Computed values

According to r²SCAN, Cs2ZrClBr5 [I4mm] has a volume of 36.2 Å³/atom.
According to HSE, MgMnCoPt [P-42m] ((100)-plane biaxial strain: +1%) has a net magnetic moment of 1.52 μB/atom.
According to GGA-PBEsol, Hf5Mn3 [P4/mmm] has a formation energy of -0.10 eV/atom.
According to BEEF-vdW, Fe5Al3 [Cmmm] (-0.75% uniaxial strain along [001]) has a computed band gap of 0.00 eV.